{"formula": "bare W(110) versus methylated amorphous SiO2 (a model of SiOCH), with 2.8 Si-CH3 and 1.4 OH per nm²", "case": "initial uptake of tetrakis(dimethylamido)hafnium after the inhibitor acetylacetone (enol) (100 Pa; a full layer wherever it stays), precursor at 10 Pa", "xc": "transition-state theory on r2SCAN+rVV10 (no better than guessing on published processes)", "remark": "this method missed its lab check on sticking probabilities; first steps on ideal surfaces, not a film's selectivity; one patch of a glass that a learned potential made; the slab may have a lower form; this approach missed its lab check on selectivity; uptake on SiOCH may be too high; uptake on W(110) may be too high", "log10 uptake rate on W(110) minus log10 uptake rate on SiOCH at 150 °C": -21.4, "log10 uptake rate on W(110) minus log10 uptake rate on SiOCH at 250 °C": -19.3, "log10 uptake rate on W(110) minus log10 uptake rate on SiOCH at 350 °C": -17.9}